Formula; Space group; System; Functional; Remark; Result
SrMgTiPt2; I-4m2; -; r2SCAN+rVV10; -; density of states within about 0.2 eV of the Fermi energy 0.794 states/eV per atom
Lu2ZrInO; #123; -; r2SCAN; -; "density of states within about 0.2 eV of the Fermi energy 0.619 states/eV per atom; ħω_p (directional average) 3.816 eV; ωp (basal plane) 3.800 eV; unscreened plasma frequency along c 3.848 eV; bulk resistivity × MFP, directional mean 15.36 10⁻¹⁶ Ω m²; basal-plane ρλ 14.64 10⁻¹⁶ Ω m²"
Mn3HgTe4; #6; -; rev-vdW-DF2+SOC; not the ground state; "density of states within about 0.2 eV of the Fermi energy 0.285 states/eV per atom; maximum atom-resolved spin moment 4.284 Bohr magnetons; maximum magnitude of the site-projected orbital moment 0.030 Bohr magnetons"
L12 Pt3Ag; #221; uniaxial [110] strain of +2%, laterally clamped; optB86b-vdW; -; "density of states within about 0.2 eV of the Fermi energy 0.968 states/eV per atom; Fermi-surface average of vF 4.028 10⁵ m/s; strain energy per atom 5.630 meV per atom; longitudinal stress in uniaxial tension (+) or compression (−) 5.631 GPa"
Ti4IrZn3; #123; fixed Sc4IrZn3 cell; PBEsol; -; density of states within about 0.2 eV of the Fermi energy 0.961 states/eV per atom
KCu4P3; #166; -; LDA; -; density of states within about 0.2 eV of the Fermi energy 0.453 states/eV per atom
Zr2MoCu; #123; -; r2SCAN; -; "density of states within about 0.2 eV of the Fermi energy 0.858 states/eV per atom; Fermi-surface average of vF 3.778 10⁵ m/s"
NdTaSbO; P4/nmm; -; TM; -; "density of states within about 0.2 eV of the Fermi energy 0.532 states/eV per atom; spin polarisation in the vicinity of the Fermi level 14.67 %; maximum atom-resolved spin moment 2.819 Bohr magnetons"
In3SbTe2; #71; at 2 GPa; HISS+SOC; -; density of states within about 0.2 eV of the Fermi energy 0.234 states/eV per atom
Mg4SnC2Sb; P-6m2; -; PBEsol; -; density of states within about 0.2 eV of the Fermi energy 0.688 states/eV per atom
MgLaPt2Al2; #164; -; PBEsol; -; "density of states within about 0.2 eV of the Fermi energy 0.615 states/eV per atom; Hill-averaged shear modulus GH 28.35 GPa; aggregate Young's modulus Y (VRH) 77.89 GPa; elastic stiffness c11 185.7 GPa; elastic stiffness c12 96.25 GPa; elastic stiffness c13 70.69 GPa"
MoRh2; #63; fixed MoPd2 cell; PBEsol; -; "density of states within about 0.2 eV of the Fermi energy 0.988 states/eV per atom; ħω_p (directional average) 4.680 eV; bulk resistivity × MFP, directional mean 8.846 10⁻¹⁶ Ω m²"
CaMg2La; #225; -; r2SCAN; -; "density of states within about 0.2 eV of the Fermi energy 0.861 states/eV per atom; Fermi-surface average of vF 3.847 10⁵ m/s; ħω_p (directional average) 3.736 eV; bulk resistivity × MFP, directional mean 13.93 10⁻¹⁶ Ω m²"
Ca3Cd2Sb4; #12; -; HSE06; -; density of states within about 0.2 eV of the Fermi energy 0.105 states/eV per atom
Ti3S2Se4; #156; -; optB88-vdW; -; density of states within about 0.2 eV of the Fermi energy 0.257 states/eV per atom
Ag2ZnSiS2Te2; #42; -; vdW-DF-cx; -; density of states within about 0.2 eV of the Fermi energy 0.049 states/eV per atom